Calculated properties

formula & symmetry & system & theory & remark & substitution energy [eV] \\
\hline
D019 MoCo3 & P63/mmc & Pb substituting for Co, 1 in 18 & PET-OMat-S (machine-learned potential) & - & 3.1 \\
Al$_2$Cu$_4$TiZn & P4/mmm & Li-on-Zn substitution, substitution level 1/4 & SG4 & doubtful: it includes the strain energy of another functional's geometry & -0.1 \\
Al$_2$CoCu$_3$Hf$_2$ & P3m1 & Ni-on-Cu substitution (next to 3 Al, 3 Co, 1 Cu and 4 Hf), substitution level 1/12 & PET-OMat-S (machine-learned potential) & - & -0.7 \\
Nb3WCr8 & P3m1 & V substituting for Nb (next to 12 Cr, 3 Nb and 1 W), 1 in 9 & r2SCAN+rVV10 & doubtful: it includes the strain energy of another functional's geometry & 0.3 \\
AlB2-type yttrium diboride & - & Ta-on-Y substitution, substitution level 1/8 & PBEsol & - & -0.8 \\
AuTi$_2$V & P4/mmm & Pt-on-Au substitution, substitution level 1/8 & PBEsol & - & -1.0 \\
UOS (uranium oxysulfide) & P4/nmm & As-on-S substitution, substitution level 1/8 & HSE06 & doubtful: it includes the strain energy of another functional's geometry & 3.2 \\
BaMgNa$_2$O$_8$P$_2$ & P-3 & S-on-O substitution (5-fold site), substitution level 1/24 & r2SCAN+D4 & - & 3.3 \\
Ge$_3$Si$_5$ & I-42m & As-on-Ge substitution (site 1 of 2), substitution level 1/24 & r2SCAN+SOC & doubtful: it includes the strain energy of another functional's geometry & 0.5 \\
H$_2$O$_5$SeV & P-1 & N-on-O substitution (next to 1 Se and 2 V), substitution level 1/20 & HSE06+D3(BJ) & doubtful: it includes the strain energy of another functional's geometry & 4.0 \\
Ga$_6$MgSc & P4/mmm & Ge-on-Ga substitution (site 1 of 2), substitution level 1/24 & HSE06 & doubtful: it includes the strain energy of another functional's geometry & 0.2 \\
Ag3AsO4 & P-43n & W substituting for As, 1 in 4 & r2SCAN+SOC & - & -2.6 \\